{"formula": "diffusion of the O interstitial or interstitialcy along the Σ11 (113)[1-10] symmetric tilt grain boundary in rock-salt TiN", "xc": "PBEsol", "remark": "not checked against measurements", "segregation energy from the same defect in bulk TiN (negative if bound) [eV]": -6.11}